Computed values

Crystal & Symmetry & System & experiment & Method & Calculated energy gap [eV] \\
\hline
SbSi3Te6 & #11 & - & - & r2SCAN+rVV10 & 0.00 \\
Rb2Ca2(SO4)3 & P213 & - & - & HSE06 & 7.33 \\
Rb2AgAu3I8 & #15 & - & - & HSE06 & 1.15 \\
Zn8In7BP8S8 & #160 & without spin polarization & - & B3LYP & 1.77 \\
FeSn2(CN)6 & #147 & - & - & r2SCAN+rVV10 & 3.74 \\
KSnBr3 & #62 & - & - & HSE06 & 3.40 \\
galena (PbS) & Fm-3m & - & band gap 0.41 eV (direct) & HSE06 & 0.83 \\
BaTi6O13 & #2 & - & - & DD-r2SCANH with spin-orbit coupling & 4.70 \\